- NbTaY2Si2 (P-4m2): PET-OMat-S (machine-learned potential) (remark: without LO-TO splitting) highest-frequency Γ mode without LO–TO splitting 299 cm^-1
- InGaAsSb (Pmm2), -4.5% uniaxial strain along [100], other dimensions held: r²SCAN (remark: without LO-TO splitting) highest-frequency Γ mode without LO–TO splitting 250 cm^-1